First-principles data

According to rev-vdW-DF2, the decomposition of surface-bound BH2 to surface-bound BH and hydrogen adatom on Ru(0001) (remark: not checked against measurements) has a ΔEr (each adsorbed species calculated separately) of -0.04 eV.